DFT (r2SCAN) gives Ta₂Te₃ [R-3m, no. 166] a net spin moment of 0.00 Bohr magnetons per atom.
DFT (LDA) predicts that Ga₂Cr₄VGe₂C₃ [R3m, no. 160] has a net spin moment of 0.00 Bohr magnetons per atom.
DFT (r2SCAN) gives BeV₂Ta₃Si₃ [Pnma, no. 62] a G-modulus of 132 GPa and an elastic modulus (E) of 328 GPa.
RPBE predicts that the (112) AlZnCu₂Pt₄ surface [P4/mmm, no. 123] has an E_ads(H) from RPBE of -0.51 eV, an energy of adsorption of OH (GGA-RPBE) of -0.05 eV and a RPBE adsorption energy of H relative to that of OH of -0.46 eV.
DFT (r2SCAN) predicts that the (191) Ga₂Ru₅Hf₂ surface [Cmcm, no. 63] has a work function φ of 4.43 eV.
hybrid DFT (HSE06) predicts that Dy₁₆O₂₅ [P1, no. 1] (remark: 4f levels left out) has a calculated smallest direct gap of 5.55 eV and a bandgap calculated with spin–orbit coupling (SOC) of 5.44 eV.
DFT (r2SCAN) gives Ir₈Sr₃K [R32, no. 155] a net spin moment of 0.00 Bohr magnetons per atom.
DFT (r2SCAN) gives Ir₇Er₄Ge₆ [Im-3m, no. 229] a bulk modulus B_0 of 179 GPa.
DFT (r2SCAN) predicts that NiCr₃Ru₄B₈O₂₄ [P-1, no. 2] has a G-modulus of 109 GPa and an elastic modulus (E) of 279 GPa.
DFT (r2SCAN) gives the (100) AlZn₂Mg₄LiTe₈ surface [I-4m2, no. 119] an E_surf of 0.28 J/m^2.
DFT (r2SCAN) predicts that the (0001) Mo₂Ti₆Sc₂NaN₁₁ surface [R-3m, no. 166] (slab: large) has a ΔE_ads(H₂O) at the r²SCAN level of -1.26 eV.
hybrid DFT (HSE06) gives AlNiGd₃O₇ [P6₃, no. 173] a calculated band-gap energy of 5.05 eV.
r²SCAN+rVV10 gives Bi₄LiS₇ [C2/m, no. 12] a calculated density of 6.16 g/cm^3, a decomposition energy (negative if stable) of 60 meV per atom, a cohesive energy of the solid of 3.29 eV per atom and a DOS(E_F) of 0.46 per eV per atom.
PBE0 gives Ba31O30(OH)Br [Cm] a net spin moment of 0.00 Bohr magnetons per atom.
r²SCAN+rVV10 predicts that Au₃CsS₂ [P-3m1, no. 164] has an E_f of -0.52 eV per atom.
hybrid DFT (HSE06) gives KGd2YO4I2 [P4/mmm] a calculated smallest direct gap of 3.38 eV and a bandgap calculated with spin–orbit coupling (SOC) of 3.38 eV.
hybrid DFT (HSE06) gives AgLaTe₂ [R-3m, no. 166] a calculated band-gap energy of 1.69 eV.
DFT (r2SCAN) gives Al₁₂Zr [R-3, no. 148] a volume of 16.6 Å^3/atom.
r²SCAN+DMFT at 600 K with a fixed double counting gives MnSiTe₃ [P-31m, no. 162] (double counting: fixed, kelvin: 600) a magnetic-ion character at the poorer band edge in DMFT, set to 0 if gapless or if a wide band determines the gap of 0.00 %.
r²SCAN+rVV10 gives CdSmRaPSe₂ [Pnma, no. 62] (remark: 4f levels left out) a calculated smallest direct gap of 1.64 eV.
DFT (r2SCAN) predicts that the (001) Hf₁₃Li₅N₁₆ surface [P2/m, no. 10] has an E_surf of 0.38 J/m^2.
r²SCAN+rVV10 gives Ga₄CuCo₃ [R3, no. 146] a net spin moment of 0.30 Bohr magnetons per atom.
r²SCAN+rVV10 predicts that IrTb₆I₁₀ [P-1, no. 2] has an electron band mass of 3.30 m₀.
DFT (r2SCAN) gives Va_{Nb}⁰ in layered lithium niobite (at the Nb-rich extreme) an E_form of 3.79 eV.
r²SCAN+rVV10 predicts that NbSiSe₃ [R-3, no. 148] has an E_f of -0.65 eV per atom.
DFT (r2SCAN) gives the (102) Y₂PbO₂ surface [I4/mmm, no. 139] an E_surf of 0.86 J/m^2.
DFT (r2SCAN) gives Ru₄Tl₄O₁₃ [F-43m, no. 216] a calculated density of 8.86 g/cm^3, a decomposition energy (negative if stable) of 3 meV per atom, a cohesive energy of the solid of 4.41 eV per atom and a DOS(E_F) of 0.37 per eV per atom.
DFT (r2SCAN) predicts that the (001) Au₄Pd₆Ni₁₁ surface [C2/m, no. 12] has an E_surf of 0.83 J/m^2.
r²SCAN, averaged at 300 K, over all directions gives ZnBe2O3 [Cmc21] an average effective mass of holes of 1.98 m₀.
DFT (r2SCAN) predicts that Ir₂Al₂La₃SrO₁₂ [P1, no. 1] has a calculated density of 8.05 g/cm^3, a decomposition energy (negative if stable) of 45 meV per atom, a cohesive energy of the solid of 6.26 eV per atom and a DOS(E_F) of 0.32 per eV per atom.
hybrid DFT (HSE06) predicts that BeMgSi₂As₄ [I-4, no. 82] has a calculated smallest direct gap of 1.79 eV.
r²SCAN+rVV10 gives MoTaAlO₆ [Cmmm, no. 65] a calculated density of 7.04 g/cm^3, a decomposition energy (negative if stable) of 66 meV per atom and a cohesive energy of the solid of 6.74 eV per atom.